DFT results

With r²SCAN + harmonic transition-state theory, we obtain for near-interface V_O in a HfO2/SiO2/Si(110) heterostructure (0.1 Å into the amorphous HfO2 from interface 2, the first interface of SiO2 with HfO2, total charge +1, reaction: H in the O vacancy → the vacancy + H on a nearby anion) (remark: one path at one site in one model; an end point may not be fully relaxed; only H's modes are counted; no tunnelling; not checked against measurements) a kinetic isotope effect on the forward rate, hydrogen over deuterium (at 125 °C) of 2.1 and a kinetic isotope effect on the forward rate, hydrogen over deuterium (at 400 °C) of 1.7.
Calculations on a Si dangling bond (backed by two Si and one Ge, a centre of the Pb family) near the interface of SiO2 on Si0.5Ge0.5(001) strained to Si (0.9 Å into the Si0.5Ge0.5 from interface 1, total charge 0, reaction: Si• + HCl → Si-Cl + H) with r²SCAN + harmonic transition-state theory (remark: one path at one site in one model; a route with other bond changes is lower; the released atom ends up bonded, not free; only H's modes are counted; no tunnelling; not checked against measurements) yield a kinetic isotope effect on the forward rate, hydrogen over deuterium (at 125 °C) of 3.7 and a kinetic isotope effect on the forward rate, hydrogen over deuterium (at 400 °C) of 2.2.
With r²SCAN + harmonic transition-state theory, we obtain for a near-interface Si dangling bond with three Si back-bonds at HfO2/Si(001) (0.7 Å into the Si from interface 2, the lower (001) face of Si against HfO2, total charge 0, reaction: Si-H → bare Si + H on a nearby anion) (remark: one path at one site in one model; only H's modes are counted; no tunnelling; the same calculation in HSE06 missed its lab check) a kinetic isotope effect on the forward rate, hydrogen over deuterium (at 125 °C) of 2.1, a kinetic isotope effect on the forward rate, hydrogen over deuterium (at 400 °C) of 1.7, a kinetic isotope effect on the reverse rate, hydrogen over deuterium (at 125 °C) of 5.0 and a kinetic isotope effect on the reverse rate, hydrogen over deuterium (at 400 °C) of 2.7.
Calculations on a vacant O site near the interface of SiO2 on 4H-SiC (0001) and (000-1) (3.5 Å into the amorphous SiO2 from interface 1, the Si face, (0001), of 4H-SiC against SiO2, total charge +1, reaction: Si-H-Si → Si-Si + H on a nearby anion) with r²SCAN + harmonic transition-state theory (remark: one path at one site in one model; only H's modes are counted; no tunnelling; not checked against measurements) yield a kinetic isotope effect on the forward rate, hydrogen over deuterium (at 125 °C) of 1.7 and a kinetic isotope effect on the forward rate, hydrogen over deuterium (at 400 °C) of 1.5.
Calculations on a vacant O site near the interface of SiO2 on both polar faces of Al0.25Ga0.75N (3.0 Å into the amorphous SiO2 from interface 1, the metal face, (0001), of Al0.25Ga0.75N against SiO2, total charge 0, reaction: Si-Si + a free H atom → Si• + H-Si, or a bridge of H) with r²SCAN + harmonic transition-state theory (remark: one path at one site in one model; only H's modes are counted; no tunnelling; not checked against measurements) yield a kinetic isotope effect on the forward rate, hydrogen over deuterium (at 125 °C) of 1.3, a kinetic isotope effect on the forward rate, hydrogen over deuterium (at 400 °C) of 1.4, a kinetic isotope effect on the reverse rate, hydrogen over deuterium (at 125 °C) of 4.0 and a kinetic isotope effect on the reverse rate, hydrogen over deuterium (at 400 °C) of 2.2.
With r²SCAN + harmonic transition-state theory, we obtain for a vacant N site near the interface of Si3N4 on both polar faces of Al0.25Ga0.75N (0.8 Å into the Al0.25Ga0.75N from interface 2, the N face, (000-1), of Al0.25Ga0.75N against Si3N4, total charge +2, reaction: H in the N vacancy → the vacancy + H on a nearby anion) (remark: one path at one site in one model; only H's modes are counted; no tunnelling; not checked against measurements) a kinetic isotope effect on the forward rate, hydrogen over deuterium (at 125 °C) of 1.7, a kinetic isotope effect on the forward rate, hydrogen over deuterium (at 400 °C) of 1.5, a kinetic isotope effect on the reverse rate, hydrogen over deuterium (at 125 °C) of 4.7 and a kinetic isotope effect on the reverse rate, hydrogen over deuterium (at 400 °C) of 2.6.
Calculations on an N dangling bond (back-bonded to two Si) near the nitrided SiO2/Si(110) interface (0.3 Å into the amorphous SiO2 from interface 2, total charge 0, reaction: N-H + H′2 → N-H′ + HH′) with r²SCAN + harmonic transition-state theory (remark: one path at one site in one model; only H's modes are counted; no tunnelling; the same calculation in HSE06 missed its lab check) yield a kinetic isotope effect on the forward rate, hydrogen over deuterium (at 125 °C) of 3.0, a kinetic isotope effect on the forward rate, hydrogen over deuterium (at 400 °C) of 2.3, a kinetic isotope effect on the reverse rate, hydrogen over deuterium (at 125 °C) of 3.0 and a kinetic isotope effect on the reverse rate, hydrogen over deuterium (at 400 °C) of 2.3.
Calculations on a regular Si-N bond near the interface of nitrided SiO2 on Si0.75Ge0.25(110) strained to Si (0.2 Å into the amorphous SiO2 from interface 1, total charge 0, reaction: Si-N + H2 → Si-H + H-N) with r²SCAN + harmonic transition-state theory (remark: one path at one site in one model; may include a change elsewhere in the stack; only H's modes are counted; no tunnelling; not checked against measurements) yield a kinetic isotope effect on the forward rate, hydrogen over deuterium (at 125 °C) of 2.0, a kinetic isotope effect on the forward rate, hydrogen over deuterium (at 400 °C) of 1.9, a kinetic isotope effect on the reverse rate, hydrogen over deuterium (at 125 °C) of 3.5 and a kinetic isotope effect on the reverse rate, hydrogen over deuterium (at 400 °C) of 2.3.